{"compound": "T-phase (P42/nmc) HfO2 (101) film with 5 layers of metal ions and vacuum on both sides", "system": "Miller indices referred to a 3.6 × 3.6 × 5.2 Å cell, 1 HCl adsorbed per 45 Å² surface cell on each side", "method": "r²SCAN+rVV10", "remark": "not checked against measurements", "average net cation charge from Bader analysis in cation layer 1 from the surface, mean of both surfaces [e]": 2.65, "average net cation charge from Bader analysis in cation layer 2 from the surface, mean of both surfaces [e]": 2.68, "average net cation charge from Bader analysis in cation layer 3 from the surface, mean of both surfaces [e]": 2.68}
{"compound": "self-standing TiO2(100) film of 6 cationic layers derived from the bulk brookite structure", "system": "Miller indices referred to a 9.2 × 5.4 × 5.1 Å cell, 3 HF adsorbed per 28 Å² surface cell on each side", "method": "r²SCAN+rVV10", "remark": "not checked against measurements", "average net cation charge from Bader analysis in cation layer 1 from the surface, mean of both surfaces [e]": 2.40, "average net cation charge from Bader analysis in cation layer 2 from the surface, mean of both surfaces [e]": 2.35, "average net cation charge from Bader analysis in cation layer 3 from the surface, mean of both surfaces [e]": 2.35}
{"compound": "unsupported 6-cation-layer Hf0.5Zr0.5O2 (001) slab cleaved from the monoclinic P21/c phase", "system": "ordering: alternating Hf/Zr planes, biaxial strain: -1.5%, adsorbates: none", "method": "r²SCAN+rVV10", "remark": "not checked against measurements", "average net cation charge from Bader analysis in cation layer 1, counted from the termination with the higher vacuum level [e]": 2.59, "average net cation charge from Bader analysis in cation layer 2, counted from the termination with the higher vacuum level [e]": 2.66, "average net cation charge from Bader analysis in cation layer 3, counted from the termination with the higher vacuum level [e]": 2.66, "average net cation charge from Bader analysis in cation layer 4, counted from the termination with the higher vacuum level [e]": 2.66, "average net cation charge from Bader analysis in cation layer 5, counted from the termination with the higher vacuum level [e]": 2.66, "average net cation charge from Bader analysis in cation layer 6, counted from the termination with the higher vacuum level [e]": 2.59}
{"compound": "free-standing (100) film of 8 cation layers cut from body-centred tetragonal (P42/mnm) ZnO", "system": "indices based on a 5.5 × 5.5 × 3.3 Å unit cell, bare surfaces", "method": "r²SCAN+rVV10", "remark": "not checked against measurements", "average net cation charge from Bader analysis in cation layer 1 from the surface, mean of both surfaces [e]": 1.26, "average net cation charge from Bader analysis in cation layer 2 from the surface, mean of both surfaces [e]": 1.27, "average net cation charge from Bader analysis in cation layer 3 from the surface, mean of both surfaces [e]": 1.27, "average net cation charge from Bader analysis in cation layer 4 from the surface, mean of both surfaces [e]": 1.27}
{"compound": "a free-standing (011) film of 8 cation layers cut from non-polar orthorhombic (Pbcn) ZrO2", "system": "indexed on a 5.0 × 5.6 × 5.2 Å cell, with 3 H2O taken up on each face per 38 Å² cell", "method": "r²SCAN+rVV10", "remark": "not checked against measurements; the Pbcn crystal isn't quite a minimum; sensitive to the arrangement of H", "average net cation charge from Bader analysis in cation layer 1, counted from the termination with the higher vacuum level [e]": 2.70, "average net cation charge from Bader analysis in cation layer 2, counted from the termination with the higher vacuum level [e]": 2.69, "average net cation charge from Bader analysis in cation layer 3, counted from the termination with the higher vacuum level [e]": 2.68, "average net cation charge from Bader analysis in cation layer 4, counted from the termination with the higher vacuum level [e]": 2.69, "average net cation charge from Bader analysis in cation layer 5, counted from the termination with the higher vacuum level [e]": 2.69, "average net cation charge from Bader analysis in cation layer 6, counted from the termination with the higher vacuum level [e]": 2.68}
{"compound": "a free-standing (010) film of 7 cation layers cut from β (C2/m) Ga2O3", "system": "indexed on a 12.2 × 3.0 × 5.8 Å cell, bare", "method": "r²SCAN+rVV10", "remark": "not checked against measurements; it may have no barrier to the lower form; only metastable", "average net cation charge from Bader analysis in cation layer 1, counted from the termination with the higher vacuum level [e]": 1.88, "average net cation charge from Bader analysis in cation layer 2, counted from the termination with the higher vacuum level [e]": 1.92, "average net cation charge from Bader analysis in cation layer 3, counted from the termination with the higher vacuum level [e]": 1.95, "average net cation charge from Bader analysis in cation layer 4, counted from the termination with the higher vacuum level [e]": 1.96, "average net cation charge from Bader analysis in cation layer 5, counted from the termination with the higher vacuum level [e]": 1.94, "average net cation charge from Bader analysis in cation layer 6, counted from the termination with the higher vacuum level [e]": 1.94}